## Ti(CH3O)3Br + CH3OH → Ti(CH3O)4 + HBr (gas-phase protonolysis)
ωB97X-D3(BJ) results
d(Ti-Br) for the reacting bond of reactant 1: 2.39 Å
Mayer bond order in reactant 1 of the Ti–Br bond involved in the reaction: 0.93
Hirshfeld charge of Ti in the first reactant: 0.58 e
H–O interatomic distance for the bond undergoing reaction in the second reactant: 0.96 Å
H-O Mayer BO (reacting bond, reactant 2): 0.98

## the gas-phase protolysis Ti(NH2)2Br2 + NH3 → Ti(NH2)3Br + HBr
ωB97X-D3(BJ) results
d(Ti-Br) for the reacting bond of reactant 1: 2.36 Å
Mayer bond order in reactant 1 of the Ti–Br bond involved in the reaction: 1.04
Hirshfeld charge of Ti in the first reactant: 0.46 e
H–N interatomic distance for the bond undergoing reaction in the second reactant: 1.01 Å
H-N Mayer BO (reacting bond, reactant 2): 1.00